| formula | space group | system | method | remark | nearest-neighbour Ce–F distance, charge state +1 [angstrom] | Ce displacement from the ideal lattice site, charge state +1 [angstrom] | nearest-neighbour Ce–F distance, charge state 0 [angstrom] | Ce displacement from the ideal lattice site, charge state 0 [angstrom] |
|---|---|---|---|---|---|---|---|---|
| alpha-aluminum fluoride | R3̄c | cerium on the aluminum site | r²SCAN | this charge state isn't settled | 2.12 | 0.00 | 2.22 | 0.00 |